{"formula": "SrSi2B2O8", "sg": "Pnma", "case": "electrons", "xc": "r2SCAN + SOC", "300 K Seebeck coefficient when doped to 1e+18 carriers per cubic centimeter [μV/K]": -410, "300 K Seebeck coefficient when doped to 1e+19 carriers per cubic centimeter [μV/K]": -219, "300 K Seebeck coefficient when doped to 1e+20 carriers per cubic centimeter [μV/K]": -71}
{"formula": "BaPbSi2O6", "sg": "Cmcm", "case": "holes", "xc": "HSE06 + SOC", "300 K Seebeck coefficient when doped to 1e+18 carriers per cubic centimeter [μV/K]": 729, "300 K Seebeck coefficient when doped to 1e+19 carriers per cubic centimeter [μV/K]": 531, "300 K Seebeck coefficient when doped to 1e+20 carriers per cubic centimeter [μV/K]": 333, "300 K Seebeck coefficient when doped to 1e+21 carriers per cubic centimeter [μV/K]": 145}
{"formula": "ordered Mg₀.₆Hg₀.₄Se", "sg": "I4̄m2, tetragonal", "case": "free holes", "xc": "r2SCAN + SOC", "remark": "The undoped crystal's own electrons and holes change the coefficient by 10 μV/K or more up to 10¹⁸ per cm³ at 900 K, and the second set's often at heavier doping and lower temperature too. Those values hang on the gap, and on giving electrons and holes the same relaxation time. r2SCAN usually makes a gap too narrow. HSE06 gives these bands a gap of 1.35 eV", "300 K Seebeck coefficient when doped to 1e+18 carriers per cubic centimeter [μV/K]": 546, "300 K Seebeck coefficient when doped to 1e+19 carriers per cubic centimeter [μV/K]": 352, "300 K Seebeck coefficient when doped to 1e+20 carriers per cubic centimeter [μV/K]": 179, "300 K Seebeck coefficient when doped to 1e+21 carriers per cubic centimeter [μV/K]": 43}
{"formula": "rubidium hexafluorobromate", "sg": "R3̄m, rhombohedral", "case": "CB electrons", "xc": "HSE06 + SOC", "remark": "The electrons are so heavy that they may hop rather than move in bands, which the calculation assumes", "300 K Seebeck coefficient when doped to 1e+18 carriers per cubic centimeter [μV/K]": -773, "300 K Seebeck coefficient when doped to 1e+19 carriers per cubic centimeter [μV/K]": -575, "300 K Seebeck coefficient when doped to 1e+20 carriers per cubic centimeter [μV/K]": -376, "300 K Seebeck coefficient when doped to 1e+21 carriers per cubic centimeter [μV/K]": -179}
{"formula": "Sb₃O₄Cl", "sg": "P2/c, monoclinic", "case": "CB electrons", "xc": "r2SCAN + SOC", "300 K Seebeck coefficient when doped to 1e+18 carriers per cubic centimeter [μV/K]": -569, "300 K Seebeck coefficient when doped to 1e+19 carriers per cubic centimeter [μV/K]": -372, "300 K Seebeck coefficient when doped to 1e+20 carriers per cubic centimeter [μV/K]": -189, "300 K Seebeck coefficient when doped to 1e+21 carriers per cubic centimeter [μV/K]": -69}
{"formula": "ZnAlAsSe", "sg": "R3m, rhombohedral", "case": "free holes", "xc": "HSE06 + SOC", "300 K Seebeck coefficient when doped to 1e+18 carriers per cubic centimeter [μV/K]": 423, "300 K Seebeck coefficient when doped to 1e+19 carriers per cubic centimeter [μV/K]": 241, "300 K Seebeck coefficient when doped to 1e+20 carriers per cubic centimeter [μV/K]": 118, "300 K Seebeck coefficient when doped to 1e+21 carriers per cubic centimeter [μV/K]": 44}
{"formula": "ordered Mg₀.₇₅Hg₀.₂₅Te", "sg": "P4̄3m, cubic", "case": "free holes", "xc": "r2SCAN + SOC", "300 K Seebeck coefficient when doped to 1e+18 carriers per cubic centimeter [μV/K]": 526, "300 K Seebeck coefficient when doped to 1e+19 carriers per cubic centimeter [μV/K]": 330, "300 K Seebeck coefficient when doped to 1e+20 carriers per cubic centimeter [μV/K]": 150, "300 K Seebeck coefficient when doped to 1e+21 carriers per cubic centimeter [μV/K]": 46}
{"formula": "SrZn(CN₂)₂", "sg": "Cmcm, orthorhombic", "case": "free holes", "xc": "r2SCAN + SOC", "300 K Seebeck coefficient when doped to 1e+18 carriers per cubic centimeter [μV/K]": 605, "300 K Seebeck coefficient when doped to 1e+19 carriers per cubic centimeter [μV/K]": 407, "300 K Seebeck coefficient when doped to 1e+20 carriers per cubic centimeter [μV/K]": 215, "300 K Seebeck coefficient when doped to 1e+21 carriers per cubic centimeter [μV/K]": 71}
{"formula": "γ-indium(III) selenide", "case": "free holes", "xc": "r2SCAN + SOC", "300 K Seebeck coefficient when doped to 1e+18 carriers per cubic centimeter [μV/K]": 540, "300 K Seebeck coefficient when doped to 1e+19 carriers per cubic centimeter [μV/K]": 346, "300 K Seebeck coefficient when doped to 1e+20 carriers per cubic centimeter [μV/K]": 176, "300 K Seebeck coefficient when doped to 1e+21 carriers per cubic centimeter [μV/K]": 63}
{"formula": "ReGaSi", "sg": "P4/nmm, tetragonal", "case": "free holes", "xc": "r2SCAN + SOC", "remark": "The undoped crystal's own electrons and holes change the coefficient by 10 μV/K or more up to 10¹⁸ per cm³ at 300 K, up to 10¹⁹ at 600 K and up to 10²⁰ at 900 K, and the second set's often at heavier doping and lower temperature too. Those values hang on the gap, and on giving electrons and holes the same relaxation time. HSE06 gives these bands a gap of 0.63 eV", "300 K Seebeck coefficient when doped to 1e+18 carriers per cubic centimeter [μV/K]": 429, "300 K Seebeck coefficient when doped to 1e+19 carriers per cubic centimeter [μV/K]": 249, "300 K Seebeck coefficient when doped to 1e+20 carriers per cubic centimeter [μV/K]": 85, "300 K Seebeck coefficient when doped to 1e+21 carriers per cubic centimeter [μV/K]": 20}
{"formula": "pertechnetyl fluoride", "sg": "P2₁/c, monoclinic", "case": "free holes", "xc": "r2SCAN + SOC", "remark": "The holes are so heavy that they may hop rather than move in bands, which the calculation assumes", "300 K Seebeck coefficient when doped to 1e+18 carriers per cubic centimeter [μV/K]": 761, "300 K Seebeck coefficient when doped to 1e+19 carriers per cubic centimeter [μV/K]": 563, "300 K Seebeck coefficient when doped to 1e+20 carriers per cubic centimeter [μV/K]": 366, "300 K Seebeck coefficient when doped to 1e+21 carriers per cubic centimeter [μV/K]": 178}
{"formula": "barite-type cesium perchlorate", "case": "CB electrons", "xc": "r2SCAN + SOC", "300 K Seebeck coefficient when doped to 1e+18 carriers per cubic centimeter [μV/K]": -416, "300 K Seebeck coefficient when doped to 1e+19 carriers per cubic centimeter [μV/K]": -225, "300 K Seebeck coefficient when doped to 1e+20 carriers per cubic centimeter [μV/K]": -74}
{"formula": "CaWON₂", "sg": "P1, triclinic", "case": "free holes", "xc": "HSE06 + SOC", "300 K Seebeck coefficient when doped to 1e+18 carriers per cubic centimeter [μV/K]": 587, "300 K Seebeck coefficient when doped to 1e+19 carriers per cubic centimeter [μV/K]": 389, "300 K Seebeck coefficient when doped to 1e+20 carriers per cubic centimeter [μV/K]": 198, "300 K Seebeck coefficient when doped to 1e+21 carriers per cubic centimeter [μV/K]": 52}
{"formula": "BaGeB2Se6", "sg": "P1", "case": "holes", "xc": "r2SCAN + SOC", "300 K Seebeck coefficient when doped to 1e+18 carriers per cubic centimeter [μV/K]": 577, "300 K Seebeck coefficient when doped to 1e+19 carriers per cubic centimeter [μV/K]": 384, "300 K Seebeck coefficient when doped to 1e+20 carriers per cubic centimeter [μV/K]": 216, "300 K Seebeck coefficient when doped to 1e+21 carriers per cubic centimeter [μV/K]": 91}
{"formula": "Ba₄In₆O₁₃", "sg": "Iba2, orthorhombic", "case": "free holes", "xc": "HSE06 + SOC", "300 K Seebeck coefficient when doped to 1e+18 carriers per cubic centimeter [μV/K]": 495, "300 K Seebeck coefficient when doped to 1e+19 carriers per cubic centimeter [μV/K]": 297, "300 K Seebeck coefficient when doped to 1e+20 carriers per cubic centimeter [μV/K]": 105, "300 K Seebeck coefficient when doped to 1e+21 carriers per cubic centimeter [μV/K]": 13}
{"formula": "ordered Ba₀.₂₅Sr₀.₇₅TiO₃", "sg": "I4mm, tetragonal", "case": "free holes", "xc": "r2SCAN + SOC", "300 K Seebeck coefficient when doped to 1e+18 carriers per cubic centimeter [μV/K]": 629, "300 K Seebeck coefficient when doped to 1e+19 carriers per cubic centimeter [μV/K]": 432, "300 K Seebeck coefficient when doped to 1e+20 carriers per cubic centimeter [μV/K]": 244, "300 K Seebeck coefficient when doped to 1e+21 carriers per cubic centimeter [μV/K]": 110}
{"formula": "TiNbSbO₆", "sg": "P1̄, triclinic", "case": "CB electrons", "xc": "HSE06 + SOC", "300 K Seebeck coefficient when doped to 1e+18 carriers per cubic centimeter [μV/K]": -763, "300 K Seebeck coefficient when doped to 1e+19 carriers per cubic centimeter [μV/K]": -565, "300 K Seebeck coefficient when doped to 1e+20 carriers per cubic centimeter [μV/K]": -367, "300 K Seebeck coefficient when doped to 1e+21 carriers per cubic centimeter [μV/K]": -174}
{"formula": "ScAgGe", "sg": "P-62m", "case": "holes", "xc": "HSE06 + SOC", "300 K Seebeck coefficient when doped to 1e+18 carriers per cubic centimeter [μV/K]": -22, "300 K Seebeck coefficient when doped to 1e+19 carriers per cubic centimeter [μV/K]": -21, "300 K Seebeck coefficient when doped to 1e+20 carriers per cubic centimeter [μV/K]": -16, "300 K Seebeck coefficient when doped to 1e+21 carriers per cubic centimeter [μV/K]": 28}
{"formula": "zinc azide", "sg": "C2, monoclinic", "case": "free holes", "xc": "r2SCAN + SOC", "300 K Seebeck coefficient when doped to 1e+18 carriers per cubic centimeter [μV/K]": 595, "300 K Seebeck coefficient when doped to 1e+19 carriers per cubic centimeter [μV/K]": 398, "300 K Seebeck coefficient when doped to 1e+20 carriers per cubic centimeter [μV/K]": 211, "300 K Seebeck coefficient when doped to 1e+21 carriers per cubic centimeter [μV/K]": 90}
{"formula": "O3-nickel dioxide", "case": "free holes", "xc": "r2SCAN+U + SOC", "remark": "The undoped crystal's own electrons and holes change the coefficient by 10 μV/K or more up to 10¹⁸ per cm³ at 900 K, and the second set's often at heavier doping and lower temperature too. Those values hang on the gap, and on giving electrons and holes the same relaxation time. HSE06 gives these bands a gap of 2.56 eV", "300 K Seebeck coefficient when doped to 1e+18 carriers per cubic centimeter [μV/K]": 785, "300 K Seebeck coefficient when doped to 1e+19 carriers per cubic centimeter [μV/K]": 586, "300 K Seebeck coefficient when doped to 1e+20 carriers per cubic centimeter [μV/K]": 388, "300 K Seebeck coefficient when doped to 1e+21 carriers per cubic centimeter [μV/K]": 192}
{"formula": "Zn₂AlAsO₆", "sg": "C2/c, monoclinic", "case": "CB electrons", "xc": "r2SCAN + SOC", "300 K Seebeck coefficient when doped to 1e+18 carriers per cubic centimeter [μV/K]": -346, "300 K Seebeck coefficient when doped to 1e+19 carriers per cubic centimeter [μV/K]": -162, "300 K Seebeck coefficient when doped to 1e+20 carriers per cubic centimeter [μV/K]": -46}
{"formula": "CaZn2F6", "sg": "C2/m", "case": "electrons", "xc": "r2SCAN + SOC", "300 K Seebeck coefficient when doped to 1e+18 carriers per cubic centimeter [μV/K]": -418, "300 K Seebeck coefficient when doped to 1e+19 carriers per cubic centimeter [μV/K]": -226, "300 K Seebeck coefficient when doped to 1e+20 carriers per cubic centimeter [μV/K]": -76}
{"formula": "scheelite lutetium niobate", "case": "CB electrons", "xc": "r2SCAN + SOC", "300 K Seebeck coefficient when doped to 1e+18 carriers per cubic centimeter [μV/K]": -747, "300 K Seebeck coefficient when doped to 1e+19 carriers per cubic centimeter [μV/K]": -549, "300 K Seebeck coefficient when doped to 1e+20 carriers per cubic centimeter [μV/K]": -354, "300 K Seebeck coefficient when doped to 1e+21 carriers per cubic centimeter [μV/K]": -169}
{"formula": "Sr₂InAlS₅", "sg": "Cmc2₁, orthorhombic", "case": "CB electrons", "xc": "HSE06 + SOC", "300 K Seebeck coefficient when doped to 1e+18 carriers per cubic centimeter [μV/K]": -368, "300 K Seebeck coefficient when doped to 1e+19 carriers per cubic centimeter [μV/K]": -182, "300 K Seebeck coefficient when doped to 1e+20 carriers per cubic centimeter [μV/K]": -75, "300 K Seebeck coefficient when doped to 1e+21 carriers per cubic centimeter [μV/K]": -51}
{"formula": "hexalithium uranate", "sg": "R3̄m, rhombohedral", "case": "CB electrons", "xc": "r2SCAN + SOC", "remark": "The electrons are so heavy that they may hop rather than move in bands, which the calculation assumes", "300 K Seebeck coefficient when doped to 1e+18 carriers per cubic centimeter [μV/K]": -807, "300 K Seebeck coefficient when doped to 1e+19 carriers per cubic centimeter [μV/K]": -608, "300 K Seebeck coefficient when doped to 1e+20 carriers per cubic centimeter [μV/K]": -409, "300 K Seebeck coefficient when doped to 1e+21 carriers per cubic centimeter [μV/K]": -205}
{"formula": "LiSr₂NH₂", "sg": "Pnma, orthorhombic", "case": "free holes", "xc": "HSE06 + SOC", "remark": "The holes are so heavy that they may hop rather than move in bands, which the calculation assumes", "300 K Seebeck coefficient when doped to 1e+18 carriers per cubic centimeter [μV/K]": 798, "300 K Seebeck coefficient when doped to 1e+19 carriers per cubic centimeter [μV/K]": 599, "300 K Seebeck coefficient when doped to 1e+20 carriers per cubic centimeter [μV/K]": 401, "300 K Seebeck coefficient when doped to 1e+21 carriers per cubic centimeter [μV/K]": 206}
{"formula": "orthorhombic BaZn₂As₂", "case": "free holes", "xc": "r2SCAN + SOC", "remark": "The undoped crystal's own electrons and holes change the coefficient by 10 μV/K or more up to 10¹⁸ per cm³ at 600 K and up to 10¹⁹ at 900 K, and the second set's often at heavier doping and lower temperature too. Those values, of which some even have their sign reversed, hang on the gap, and on giving electrons and holes the same relaxation time. r2SCAN usually makes a gap too narrow. HSE06 gives these bands a gap of 0.72 eV", "300 K Seebeck coefficient when doped to 1e+18 carriers per cubic centimeter [μV/K]": 370, "300 K Seebeck coefficient when doped to 1e+19 carriers per cubic centimeter [μV/K]": 192, "300 K Seebeck coefficient when doped to 1e+20 carriers per cubic centimeter [μV/K]": 88, "300 K Seebeck coefficient when doped to 1e+21 carriers per cubic centimeter [μV/K]": 26}
{"formula": "chalcopyrite ZnSnAs2", "sg": "I-42d", "case": "holes", "xc": "HSE06 + SOC", "300 K Seebeck coefficient when doped to 1e+18 carriers per cubic centimeter [μV/K]": 425, "300 K Seebeck coefficient when doped to 1e+19 carriers per cubic centimeter [μV/K]": 235, "300 K Seebeck coefficient when doped to 1e+20 carriers per cubic centimeter [μV/K]": 92, "300 K Seebeck coefficient when doped to 1e+21 carriers per cubic centimeter [μV/K]": 37}
{"formula": "copper magnesium tin selenide", "sg": "P4̄2m, tetragonal", "case": "free holes", "xc": "r2SCAN + SOC", "remark": "The undoped crystal's own electrons and holes change the coefficient by 10 μV/K or more up to 10²⁰ per cm³ at 300 K, up to 10²¹ at 600 K and up to 10²¹ at 900 K, and the second set's often at heavier doping and lower temperature too. Those values, of which some even have their sign reversed, hang on the overlap, and on giving electrons and holes the same relaxation time. r2SCAN can close a real gap. HSE06 gives these bands a gap of 0.40 eV", "300 K Seebeck coefficient when doped to 1e+18 carriers per cubic centimeter [μV/K]": 8, "300 K Seebeck coefficient when doped to 1e+19 carriers per cubic centimeter [μV/K]": 16, "300 K Seebeck coefficient when doped to 1e+20 carriers per cubic centimeter [μV/K]": 67, "300 K Seebeck coefficient when doped to 1e+21 carriers per cubic centimeter [μV/K]": 70}
{"formula": "K₂NaInAs₂", "sg": "Ibam, orthorhombic", "case": "CB electrons", "xc": "HSE06 + SOC", "300 K Seebeck coefficient when doped to 1e+18 carriers per cubic centimeter [μV/K]": -252, "300 K Seebeck coefficient when doped to 1e+19 carriers per cubic centimeter [μV/K]": -93, "300 K Seebeck coefficient when doped to 1e+20 carriers per cubic centimeter [μV/K]": -28}
{"formula": "lithium peroxide", "sg": "P6̄m2, hexagonal", "case": "CB electrons", "xc": "HSE06 + SOC", "300 K Seebeck coefficient when doped to 1e+18 carriers per cubic centimeter [μV/K]": -546, "300 K Seebeck coefficient when doped to 1e+19 carriers per cubic centimeter [μV/K]": -349, "300 K Seebeck coefficient when doped to 1e+20 carriers per cubic centimeter [μV/K]": -167, "300 K Seebeck coefficient when doped to 1e+21 carriers per cubic centimeter [μV/K]": -54}
{"formula": "Cu₂CdSiSe₂S₂", "sg": "Fmm2, orthorhombic", "case": "free holes", "xc": "r2SCAN + SOC", "remark": "The undoped crystal's own electrons and holes change the coefficient by 10 μV/K or more up to 10¹⁸ per cm³ at 900 K, and the second set's often at heavier doping and lower temperature too. Those values hang on the gap, and on giving electrons and holes the same relaxation time. r2SCAN usually makes a gap too narrow. HSE06 gives these bands a gap of 1.86 eV", "300 K Seebeck coefficient when doped to 1e+18 carriers per cubic centimeter [μV/K]": 607, "300 K Seebeck coefficient when doped to 1e+19 carriers per cubic centimeter [μV/K]": 412, "300 K Seebeck coefficient when doped to 1e+20 carriers per cubic centimeter [μV/K]": 235, "300 K Seebeck coefficient when doped to 1e+21 carriers per cubic centimeter [μV/K]": 116}